DFT results

* lone Mo adatom on the Pd-alloyed Cu(111) surface, with Pd in 25% of top-layer sites: transition-state theory on RPBE with r²SCAN+rVV10's prefactor (remark: not checked against measurements; the added element's arrangement is assumed) per-path rate constant for hopping in the lowest-barrier direction at 25 °C 5.1e+10 s⁻¹
* single Mo atom adsorbed on a pseudomorphic Au bilayer on Ru(0001): transition-state theory on r²SCAN+rVV10 (remark: not checked against measurements; the added element's arrangement is assumed; the prefactor is assumed, and may be tenfold off) per-path rate constant for hopping in the lowest-barrier direction at 25 °C 9.8e+07 s⁻¹, per-path rate constant for hopping in the lowest-barrier direction at 100 °C 1.1e+09 s⁻¹, per-path rate constant for hopping in the lowest-barrier direction at 250 °C 2e+10 s⁻¹, per-path rate constant for hopping in the lowest-barrier direction at 400 °C 1e+11 s⁻¹
* lone molybdenum adatom on a pseudomorphic Pt monolayer film on W(110): transition-state theory on r²SCAN+rVV10 (remark: not checked against measurements; functionals disagree on its spin; the added element's arrangement is assumed) per-path rate constant for hopping in the lowest-barrier direction at 25 °C 22000 s⁻¹, per-path rate constant for hopping in the lowest-barrier direction at 100 °C 1.1e+06 s⁻¹, per-path rate constant for hopping in the lowest-barrier direction at 250 °C 8.6e+07 s⁻¹, per-path rate constant for hopping in the lowest-barrier direction at 400 °C 9.9e+08 s⁻¹